Simulation summary

| Compound | Space group | System | Functional | Remark | Result | experiment |
|---|---|---|---|---|---|---|
| Zn₂AsCl | I4̄2d | - | hybrid DFT (HSE06) | - | calculated band gap 2.29 eV | - |
| Hf₂N₂Te | P6₃/mmc | - | DFT (r2SCAN) | - | D_calc 10.44 g/cm³; E_coh 6.55 eV atom⁻¹; total density of states (TDOS) at E_F 0.07 per eV per atom | - |
| (011̄2) ScAlO₃ surface | R3̄ | - | DFT (r2SCAN) | on (01−12), C next to Sc, H to O and Sc | r2SCAN CH₄(g) dissociative chemisorption barrier 0.70 eV; dissociation barrier of adsorbed CH₄ (r2SCAN) 0.99 eV; r2SCAN TS energy for CH₄ dissociation relative to the gas-phase molecule and clean surface 0.70 eV | - |
| Rb₂TiO₃ | Cmce | - | DD-r2SCANH with spin-orbit coupling | - | calculated band gap 7.51 eV | - |
| (100) spinel Hf₃N₄ surface | - | - | DFT (r2SCAN) | may be polar | surface energy 2.41 J m-2 | - |
| NaPd₄ | I4/m | - | DFT (r2SCAN) | - | ΔH_f -0.01 eV atom⁻¹ | - |
| Lu2Te3 | C2/m | - | r2SCAN+D4 | - | D_calc 7.36 g/cm³; decomposition energy ΔE_d (compound minus competing phases) 51 meV/atom | Lu2Te3 (orthorhombic, Fddd): density 7.8 g/cm³ (298 K) |
| MnTiO₄ | P4₂/m | - | r2SCAN+U | - | modulus of rigidity (G) 48 GPa; E 128 GPa | - |
| OsSiS | Pmn2₁ | elements: metals | r2SCAN+rVV10 | - | minimum site-exchange energy of two unlike atoms 4.54 eV | - |
| C11b TaNi₂ | - | - | DFT (r2SCAN) | - | calculated band gap 0.00 eV | - |
| K₃W₃O₁₀ | Cmcm | - | DFT (r2SCAN) | - | net magnetic moment μ 0.00 μB/atom | - |
| CaPaSb₂ | R3̄m | - | DFT (r2SCAN) | - | average formation energy E_f for a vacancy set 2.64 eV | - |
| Sc₂BiSe | R3̄m | - | DFT (r2SCAN) | - | mean atomic volume 23.6 Å³/atom | - |
| BaAc₂Al₂TiO₉ | P3m1 | - | DD-r2SCANH with spin-orbit coupling | - | minimum direct energy gap less the fundamental gap with the dielectric-dependent hybrid DD-r²SCANH 0.00 eV | - |
| CsHfV12Sn7Sb7 | P-6m2 | - | r2SCAN+rVV10 | - | D_calc 7.31 g/cm³; decomposition energy ΔE_d (compound minus competing phases) 13 meV/atom; E_coh 4.22 eV atom⁻¹; total density of states (TDOS) at E_F 0.32 per eV per atom | - |
| Sr3PbSe4 | I4/mmm | neutral Se vacancy, Se-rich | r2SCAN+rVV10 | - | defect formation energy 4.04 eV | - |